{"formula": "tetragonal Fr₄TlSbCl₁₂", "sg": "P4/mmm, tetragonal", "xc": "r2SCAN+rVV10", "calculated E_gap [eV]": 1.15}
{"formula": "monoclinic MnFeTe₄", "sg": "C2/m, monoclinic", "xc": "hybrid DFT (HSE06)", "calculated E_gap [eV]": 0.00}
{"formula": "NaFeBr3", "sg": "Ama2", "xc": "hybrid DFT (HSE06)", "calculated E_gap [eV]": 3.69}
{"formula": "orthorhombic Sc₂Nb₃Si₄", "sg": "Pnma, orthorhombic", "xc": "DFT (r2SCAN)", "calculated E_gap [eV]": 0.00}
{"formula": "monoclinic K₂ThO₃", "sg": "C2/m, monoclinic", "xc": "hybrid DFT (HSE06)", "calculated E_gap [eV]": 5.27}
{"formula": "monoclinic Na₃Tl(PO₄)₂", "sg": "C2/m, monoclinic", "xc": "DFT (r2SCAN)", "calculated E_gap [eV]": 2.50}
{"formula": "tetragonal Sc₄RuIr", "sg": "P4/mmm, tetragonal", "xc": "DFT (r2SCAN)", "calculated E_gap [eV]": 0.00}
{"formula": "CaCoP2O7", "sg": "P-1", "xc": "r2SCAN+U", "calculated E_gap [eV]": 3.79}
{"formula": "monoclinic KNaLiBr₃", "sg": "P2₁/m, monoclinic", "xc": "hybrid DFT (HSE06)", "calculated E_gap [eV]": 5.54}
{"formula": "KMnTeO6", "sg": "P312", "xc": "hybrid DFT (HSE06)", "calculated E_gap [eV]": 1.20}
{"formula": "monoclinic CsAcMnTe₃", "sg": "P2₁/m, monoclinic", "xc": "r2SCAN+rVV10", "calculated E_gap [eV]": 1.81}
{"formula": "orthorhombic Ba₃GeI₂", "sg": "Fddd, orthorhombic", "xc": "hybrid DFT (HSE06)", "calculated E_gap [eV]": 0.57}
{"formula": "tetragonal Sr₂Ni₃PtSb₄", "sg": "P4̄m2, tetragonal", "xc": "hybrid DFT (HSE06)", "calculated E_gap [eV]": 0.00}
{"formula": "orthorhombic TaCu₃Po₂Se₂", "sg": "Cmm2, orthorhombic", "xc": "hybrid DFT (HSE06)", "calculated E_gap [eV]": 1.51}
{"formula": "Sr3Fe2O7", "sg": "I4/mmm", "xc": "hybrid DFT (HSE06)", "calculated E_gap [eV]": 0.00}
{"formula": "orthorhombic Tl₂O₂BrCl", "sg": "Pmm2, orthorhombic", "xc": "r2SCAN+rVV10", "calculated E_gap [eV]": 1.04}
{"formula": "CsMn2SbCl8", "sg": "R32", "xc": "hybrid DFT (HSE06)", "calculated E_gap [eV]": 3.73}
{"formula": "oxammite ((NH₄)₂C₂O₄·H₂O)", "xc": "hybrid DFT (HSE06)", "calculated E_gap [eV]": 5.08}
{"formula": "triclinic Rb₂MnInI₆", "sg": "P1̄, triclinic", "xc": "hybrid DFT (HSE06)", "calculated E_gap [eV]": 0.00}
{"formula": "monoclinic Li₃CeNp₂Se₆", "sg": "C2/m, monoclinic", "xc": "hybrid DFT (HSE06)", "calculated E_gap [eV]": 1.35}
{"formula": "WRh6Sn", "sg": "P4/mmm", "xc": "DFT (r2SCAN)", "calculated E_gap [eV]": 0.00}
{"formula": "Cs2NaCmBr6", "sg": "Fm-3m", "xc": "hybrid DFT (HSE06)", "calculated E_gap [eV]": 5.42}
{"formula": "tetragonal Ba₂Pd₄As₃P", "sg": "P4̄m2, tetragonal", "xc": "hybrid DFT (HSE06)", "calculated E_gap [eV]": 0.00}
{"formula": "monoclinic RaGa₂Br₈", "sg": "C2/m, monoclinic", "xc": "hybrid DFT (HSE06)", "calculated E_gap [eV]": 4.25}
{"formula": "orthorhombic Li₄Ba₂SrP₄", "sg": "Immm, orthorhombic", "xc": "hybrid DFT (HSE06)", "calculated E_gap [eV]": 1.09}
{"formula": "monoclinic VO₂", "sg": "C2/c, monoclinic", "xc": "hybrid DFT (HSE06)", "calculated E_gap [eV]": 2.31, "experiment": "VO2 (monoclinic): band gap 0.7 eV (semiconducting phase below 68 C)"}
{"formula": "orthorhombic Pd₂Te", "sg": "Pnma, orthorhombic", "xc": "hybrid DFT (HSE06)", "calculated E_gap [eV]": 0.00}
{"formula": "monoclinic BiMnO₄", "sg": "P2/c, monoclinic", "xc": "hybrid DFT (HSE06)", "calculated E_gap [eV]": 1.24}
{"formula": "tetragonal TbAgTe₂", "sg": "P4̄2₁m, tetragonal", "xc": "GW (G₀W₀@r2SCAN)", "remark": "4f levels left out", "calculated E_gap [eV]": 1.68}
{"formula": "tetragonal NpOCl₄", "sg": "I4/m, tetragonal", "xc": "hybrid DFT (HSE06)", "calculated E_gap [eV]": 2.59}
{"formula": "orthorhombic TiNiGe", "sg": "Pnma, orthorhombic", "xc": "hybrid DFT (HSE06)", "calculated E_gap [eV]": 0.00}
{"formula": "Ni5Ge", "sg": "Cmme", "xc": "DFT (r2SCAN)", "calculated E_gap [eV]": 0.00}